Computed values

According to LAK on r2SCAN geometries, an O atom (bonded to 2 In, 1 Ga and 1 Zn; 2.81 Å from the defect) at an O vacancy holding one H (charge +1; as H on metal; the missing O was bonded to 2 Ga and 1 Zn; nearest metals Ga at 1.9 Å, Ga at 1.9 Å, Zn at 2.3 Å, Zn at 3.6 Å and Zn at 3.7 Å) in amorphous 1:4:1 indium-gallium-zinc oxide (remark: such values missed their lab check; a learned potential made the glass) has a quadrupole coupling C_Q of ¹⁷O of 2.48 MHz.
According to HSE06 on r2SCAN geometries, an O atom (bonded to 1 In and 3 Zn; 2.75 Å from the defect) at interstitial H (charge -1; as H on metal; nearest metals Zn at 1.7 Å, In at 1.9 Å, In at 2.8 Å, Zn at 2.8 Å and Zn at 2.9 Å) in amorphous indium-zinc oxide (1:5 In:Zn) (remark: such values missed their lab check; a learned potential made the glass; usually not the lowest form at this charge) has a quadrupole coupling C_Q of ¹⁷O of -3.18 MHz.
At the GGA-PBEsol level, the anatase polymorph of TiO₂ with 1 Bi and 1 Ta incorporated substitutionally at Ti sites for every 16 formula units (lowest arrangement found, stress-free, space group P1, the ideal anatase cell's axes a ≤ b) (remark: not checked against measurements) shows a lattice constant a of 3.779 Å, a lattice constant b of 3.809 Å, a lattice constant c of 9.915 Å, a volume per formula unit of 35.69 Å³ and a largest deviation of a cell angle from 90° of 0.2 degrees.
According to LAK on r2SCAN geometries, a Zn atom (bonded to 4 O; 3.55 Å from the defect) (the lower in coupling of 2 such) at interstitial H (charge -1; as H on metal; nearest metals Zn at 1.6 Å, In at 1.9 Å, Zn at 2.7 Å, Zn at 3.0 Å and Zn at 3.1 Å) in amorphous indium-zinc oxide (1:3 In:Zn) (remark: such values missed their lab check; a learned potential made the glass; usually not the lowest form at this charge) has a quadrupole coupling C_Q of ⁶⁷Zn of -16.4 MHz.
According to LDA on r2SCAN+rVV10 geometries, a free-standing wurtzite (P6_3mc) GaN(101̄0) slab with 6 cation layers (2×1 cell, bare) (remark: not checked against measurements) has a surface energy (mean of both faces) of 1.9 J/m², an energy relative to the bulk wurtzite (P63mc) phase of 329.2 meV per cation and a magnitude of the difference between its faces' vacuum levels of 0.00 eV.
At the r2SCAN with HSE06 band edges level, a Li-for-La substitution in rhombohedral perovskite LaAlO₃ (in the growth that favours it most, with chemical potentials relative to the elements of -2.97 eV for Li and -8.05 eV for La) (remark: not checked against measurements) shows a formation energy with Fermi level at valence band top (charge 0) of 4.44 eV, a formation energy with Fermi level at valence band top (charge -2) of 5.68 eV and a formation energy with Fermi level in mid gap of 0.37 eV.
At the optB88-vdW//rev-vdW-DF2 level, CCCHCC(ads) on (Al,Co)-terminated CoAl(110) with preadsorbed Al (14.3 nm⁻²) (0.91 nm² cell) (remark: the same calculation in rev-vdW-DF2 missed its lab check on clean surfaces; the surface itself rearranges) shows a formation energy (against CH4(g) and H2(g)) of 7.65 eV and a change in adsorption energy from the clean surface (positive if weaker) of 0.61 eV.
According to HSE, In on Hf's site in HfZrO4 (P-1) (an ordered alloy) (remark: a charge may not be stable; the host's gap may be too narrow; not checked against measurements) has a transition level above valence band (+1/-1) of 0.89 eV.
At the rev-vdW-DF2 level, B adatom on Ir(211) precovered with 3.7 B atoms per nm² (1.09 nm² cell) shows a shortest bond from adsorbate B to surface Ir of 2.07 Å.
At the r2SCAN+rVV10 level, the band of the skeletal bend at C bonded to O and Ru (mixed with the skeletal bend at Ru bonded to two C and three O; the higher in wavenumber of 2 such; 2 modes per cell) at the reacting site after the step O-Ru(C5H5)(CO)2* + H2O → O-Ru(OH)(CO)2* + CpH (earlier: RuCpEt(CO)2 binds at O-H and loses Et as C2H6) on (101)-oriented alpha-cristobalite SiO₂ with 4.9 Q3 Si-OH surface sites per nm² (1.6 nm² cell) (remark: such values missed their lab check in r2SCAN+rVV10; the product may have lower forms) shows a harmonic wavenumber (intensity-weighted mean) of 554 cm-1 and a harmonic wavenumber with D in place of H of 553 cm-1.
At the r2SCAN on HSE06 geometries level, N on O's site next to Sn on Hf's site in monoclinic HfO2 (P21/c) (charge 0, spin 1/2, on the O site with 3 Hf at a mean 2.08 Å, about C1 symmetry, nucleus: Sn with 5 O at 2.03 to 2.15 Å and 1 N at 2.06 Å, part of the defect, 2.06 Å from the atom with the most spin) (remark: this charge is never the stable one; the isotropic part lacks core polarization) shows an isotropic ¹¹⁹Sn hyperfine coupling a of 516 MHz and an axial ¹¹⁹Sn hyperfine coupling b (A∥ = a + 2b) of 10.9 MHz.
At the r2SCAN + T-matrix level, Sr on C's site in C (Fd-3m) (charge -1, 1 unpaired electron) (remark: not checked against measurements; leaves out scattering by the defect's spin or reorientation; its structure depends on the supercell's size) shows a lowest resonant phonon-scattering frequency (sharp or broad, from the scattering phase shifts) of 3.7 THz.
At the r2SCAN+rVV10 with PBEsol's Born charges and ε∞ level, perovskite-type BaTiO₃ in which strontium replaces 1 of the barium atoms and zirconium replaces 1 of the titanium atoms in 8 formula units (one quasi-random cell, stress-free, space group R3m, pseudocubic axes a ≤ b ≤ c, single domain at 0 K and fixed strain) (remark: this method missed its lab check; the cell is polar, so this may be a frozen ferroelectric's response) shows a mean static permittivity of 43.4, a static permittivity along a of 43.4, a static permittivity along b of 43.4 and a static permittivity along c of 43.4.
According to PBE0-D3(BJ)/SMD//B3LYP-D4, hydrolysis of the Ge–Si bond in the SiGe cluster model Ge(SiH₃)(OH)₂-SiH₃ by H2O in aqueous solution (2 further explicit waters, in pure water, direct path with no adduct) (remark: this method missed its lab check; ωB97M-V's barriers for Ge and SiGe are far above those from measured etch rates) has a Gibbs energy barrier at 25 °C (largest rise from the reactants or any minimum reached first) of 158.4 kJ/mol and a log10 of the Eyring rate per bond in s⁻¹ (25 °C, in pure water) of -14.9.
At the transition-state theory on r2SCAN+rVV10 level, the reaction N2H4 → NHNH2* + H* (dissociative adsorption) on bare Pd(111) facet (1.05 nm² cell) (remark: this method missed its lab check on barriers; r2SCAN+rVV10's magnetism here may be an artefact) shows a log10 of the rate of crossing the barrier in s⁻¹ (from the gas at 1 Torr, per free site, 300 °C) of 4.8, a log10 of the rate of crossing the barrier in s⁻¹ (from the gas at 1 Torr, per free site, 400 °C) of 4.3, a log10 of the rate constant of crossing the barrier in s⁻¹ (from the adsorbed state, 100 °C) of 1.5, a log10 of the rate constant of crossing the barrier in s⁻¹ (from the adsorbed state, 200 °C) of 3.9, a log10 of the rate constant of crossing the barrier in s⁻¹ (from the adsorbed state, 300 °C) of 5.5 and a log10 of the rate constant of crossing the barrier in s⁻¹ (from the adsorbed state, 400 °C) of 6.6.
According to RPBE//r2SCAN+rVV10, the etch step *GaCl + HCl(g) → *GaCl-Cl + H (on 1 As), where Cl is shared with In (HCl splitting its H-Cl bond; once the site has reacted with 1 HCl) on bare (110) surface of In₀.₅Ga₀.₅As (1.46 nm² cell) (remark: not checked against measurements; the alloy is an ordered stand-in) has an adsorption energy before reaction (negative if bound) of -0.23 eV and a reaction energy (from the separated reactants to the product) of 0.22 eV.